Simulation summary

CuMo₂Ti₃ (P4/mmm), neutral Mo vacancy defect, 24-atom cell, from the pure elements; PET-OMat-S (machine-learned potential); formation energy: 1.7 eV
Zn₅MgO₆ (P2), neutral O vacancy defect (next to 4 Zn), 24-atom cell, from the pure elements; PBEsol+D3(BJ) (remark: doubtful: it includes the strain energy of another functional's geometry); formation energy: 4.3 eV